Simulation summary

With OFR2, we obtain for Ir2TiAl in I4/mmm a ρ of 13.52 g/cm^3 and a Fermi-level density of states of 0.23 per eV per atom. Calculations on Bi23MoAs8Te23Se in P1 with r²SCAN+rVV10 yield a ρ of 7.60 g/cm^3, a decomposition energy ΔEd (compound minus competing phases) of 103 meV per atom and an E_coh of 2.79 eV/atom. With r²SCAN, we obtain for MgPtO2(OH)2 in C2/c a ρ of 6.19 g/cm^3, a decomposition energy ΔEd (compound minus competing phases) of -44 meV per atom and an E_coh of 4.38 eV/atom. Calculations on Pt2NiAl in I4/mmm with r²SCAN+rVV10 yield a ρ of 14.63 g/cm^3, a decomposition energy ΔEd (compound minus competing phases) of 27 meV per atom, an E_coh of 5.90 eV/atom and a Fermi-level density of states of 0.64 per eV per atom.